First-principles data

Compound	Case	Theory	Remark	Result
Al(C5H5)Cl2* → AlCl₂* + C5H5* over Al/Ru-terminated RuAl(110)	-	rev-vdW-DF2	-	r(Al···C) of the scissile bond in the transition structure 2.73 Å; magnitude of the imaginary frequency at the transition state in the rigid-slab approximation 165 cm^-1; Bader charge on the adsorbate in the transition state (net) -0.29 e; ZPE(TS) − ZPE(reactant state) -0.04 eV
the reaction Al(CH3)3* → Al(CH3)2* + CH3* on Al/Sc-terminated Al3Sc(111) precovered with 2.5 (MeCp) per nm²	2.03 nm² cell	rev-vdW-DF2	the surface itself rearranges; the layer rearranges into a higher form than its reference, and a lower one may exist; may include a further rebuilding of the surface	r(Al···C) of the scissile bond in the transition structure 2.77 Å; magnitude of the imaginary frequency at the transition state in the rigid-slab approximation 149 cm^-1; Bader charge on the adsorbate in the transition state (net) -0.97 e; ZPE(TS) − ZPE(reactant state) 0.01 eV
the reaction Al(CH3CH(CH2)CH3)* → Al* + CH3CH(CH2)CH3* on Al/Cu-terminated θ-CuAl2(101)	-	rev-vdW-DF2	-	r(Al···C) of the scissile bond in the transition structure 2.37 Å; magnitude of the imaginary frequency at the transition state in the rigid-slab approximation 58 cm^-1; Bader charge on the adsorbate in the transition state (net) -0.31 e; ZPE(TS) − ZPE(reactant state) -0.04 eV
dissociation of adsorbed Al(CH$_{3}$)Cl into adsorbed AlCl and CH$_{3}$ on the Al-terminated (110) surface of D0₂₃ ZrAl$_{3}$	-	rev-vdW-DF2	-	r(Al···C) of the scissile bond in the transition structure 2.50 Å; magnitude of the imaginary frequency at the transition state in the rigid-slab approximation 77 cm^-1; Bader charge on the adsorbate in the transition state (net) -0.82 e; ZPE(TS) − ZPE(reactant state) -0.01 eV
reaction Al(CH3CH(CH2)CH3)(Cp)* → Al(CH3CH(CH2)CH3)* + (Cp)* on Al/Cu-terminated η2-CuAl(001) (axes b < c < a)	-	rev-vdW-DF2	-	r(Al···C) of the scissile bond in the transition structure 3.11 Å; magnitude of the imaginary frequency at the transition state in the rigid-slab approximation 31 cm^-1; ZPE(TS) − ZPE(reactant state) -0.04 eV
reaction AlCpI2* → AlI2* + (Cp)* on Al-terminated Ni2Al3(10-11)	-	rev-vdW-DF2	-	r(Al···C) of the scissile bond in the transition structure 2.57 Å; magnitude of the imaginary frequency at the transition state in the rigid-slab approximation 53 cm^-1; Bader charge on the adsorbate in the transition state (net) -2.09 e; ZPE(TS) − ZPE(reactant state) -0.03 eV